When the triclinic intermetallic Mn2Fe5(100) surface (P-1, No. 2) (film thickness 8.7 Å) is calculated with HSE12s, the magnetization M is 3.47 Bohr magnetons per atom.

When the tetragonal intermetallic FeCoPd2(100) surface (I4/mmm, No. 139) (film thickness 5.6 Å) is calculated with DFT (LDA), the magnetization M is 1.43 Bohr magnetons per atom.

When the (001) surface of Cs4RuO4 (I4/m) (11.8 Å film) is calculated with HSEsol (remark: not the ground state), the magnetization M is 0.22 Bohr magnetons per atom.

When a (110) slab of orthorhombic cobalt nickel boride (CoNi2B) (Cmcm, No. 63) (film thickness 5.2 Å) is calculated with hybrid DFT (HSE06) (remark: doubtful: the cells may be in different spin or electronic states, so their differences needn't come from the stated change), the magnetization M is 0.71 Bohr magnetons per atom.